First-principles data

Within DFT (PBEsol), Zr₄CN₃ (space group C2/m) is found to have a lowest optical phonon frequency at Γ (imaginary shown as negative) of 166.5 cm⁻¹. EuGeN₂ (space group P3m1) was studied in PET-OMat-S (machine-learned potential), where its lowest optical phonon frequency at Γ (imaginary shown as negative) equals 95.06 cm⁻¹. Within DFT (PBE), In₃PAsSb (space group Imm2) is found to have a lowest optical phonon frequency at Γ (imaginary shown as negative) of 42.59 cm⁻¹. Within PET-OMat-S+D3(BJ) (machine-learned potential), BiSb₃Te₆ (space group Pm) is found to have a lowest optical phonon frequency at Γ (imaginary shown as negative) of 36.56 cm⁻¹. Ga2AlB2P5 (space group R3m) was studied in PET-OMat-S (machine-learned potential), where its lowest optical phonon frequency at Γ (imaginary shown as negative) equals 62.74 cm⁻¹. Within PBE+D3(BJ), InSbSe₃ (space group R3m) is found to have a lowest optical phonon frequency at Γ (imaginary shown as negative) of 47.90 cm⁻¹. Within DFT (PBE), ZnSiN₂ (space group R3m) is found to have a lowest optical phonon frequency at Γ (imaginary shown as negative) of 165.1 cm⁻¹. Si₃Ge₂Sn (space group P3m1) was studied in DFT (PBEsol), where its lowest optical phonon frequency at Γ (imaginary shown as negative) equals 50.12 cm⁻¹. Within MACE-MPA-0+D3(BJ) (machine-learned potential), In5P2As2Sb (space group I-4m2) is found to have a lowest optical phonon frequency at Γ (imaginary shown as negative) of 40.08 cm⁻¹. Within PET-OMat-S (machine-learned potential), TiW3Al2C2 (space group P3m1) is found to have a lowest optical phonon frequency at Γ (imaginary shown as negative) of 58.15 cm⁻¹. Within PET-MAD-S 1.6 (machine-learned potential), BeGeAs₂ (space group R3m) is found to have a lowest optical phonon frequency at Γ (imaginary shown as negative) of 74.52 cm⁻¹. FePd (space group P63/mmc) was studied in DFT (PBEsol), where its lowest optical phonon frequency at Γ (imaginary shown as negative) equals 72.88 cm⁻¹. Pb6S3Se2Te (space group C2/m) was studied in DFT (PBEsol), where its lowest optical phonon frequency at Γ (imaginary shown as negative) equals 31.24 cm⁻¹. Within DFT (PBEsol), ZrSiC2 (space group R3m) is found to have a lowest optical phonon frequency at Γ (imaginary shown as negative) of 128.5 cm⁻¹. CdCoTe₂ (space group R3m) was studied in MACE-MPA-0 (machine-learned potential) (remark: not the ground state), where its lowest optical phonon frequency at Γ (imaginary shown as negative) equals 38.91 cm⁻¹. Within PET-MAD-S 1.6 (machine-learned potential), ZnSiBi2 (space group R3m) is found to have a lowest optical phonon frequency at Γ (imaginary shown as negative) of 35.95 cm⁻¹. Within RPBE, Li3InGa (space group R3m) is found to have a lowest optical phonon frequency at Γ (imaginary shown as negative) of 104.2 cm⁻¹. Within MACE-MPA-0 (machine-learned potential), TiNbMo₂ (space group Imm2) is found to have a lowest optical phonon frequency at Γ (imaginary shown as negative) of 170.3 cm⁻¹. Mn₂NiZn (space group P4/mmm) was studied in DFT (PBEsol), where its lowest optical phonon frequency at Γ (imaginary shown as negative) equals 170.4 cm⁻¹. ZrNiGe2 (space group Pmn21) was studied in SevenNet-0 (machine-learned potential), where its lowest optical phonon frequency at Γ (imaginary shown as negative) equals 40.51 cm⁻¹. Ru₃Cu (space group P6̄m2) was studied in PET-OMAD-S (machine-learned potential), where its lowest optical phonon frequency at Γ (imaginary shown as negative) equals 110.9 cm⁻¹. PaSb₂ (space group P4/nmm) was studied in DFT (PBEsol), where its lowest optical phonon frequency at Γ (imaginary shown as negative) equals 55.55 cm⁻¹. Within PET-MAD-S 1.6 (machine-learned potential), HgZnS₂ (space group P3m1) is found to have a lowest optical phonon frequency at Γ (imaginary shown as negative) of 37.71 cm⁻¹. Within DFT (PBE), Cu₂InGaO₄ (space group P3̄m1) is found to have a lowest optical phonon frequency at Γ (imaginary shown as negative) of 47.36 cm⁻¹.